{"compound": "Al₂ZnSiP₄", "space_group": "Pc", "method": "r2SCAN meta-GGA", "calculated band gap Eg [eV]": 1.73}
{"compound": "orthorhombic calcium zirconium oxide", "method": "r2SCAN meta-GGA", "density [g/cm³]": 4.62, "formation energy ΔEcp relative to the most competing phases [meV per atom]": -20, "cohesive energy (E_coh) [eV per atom]": 6.85, "lab value": "density 4.621 g/cm³ (perovskite type, X-ray cell volume)"}